Computed values

With HSE12s, we obtain for a neutral bismuth vacancy defect in tetragonal BiIn2Mg [P4/mmm, tetragonal] (32-atom supercell) a density of states within about 0.4 eV of the Fermi energy of 0.435 states/eV per atom.
Calculations on ZrNi4In [F-43m] with SCAN yield a density of states within about 0.4 eV of the Fermi energy of 0.784 states/eV per atom.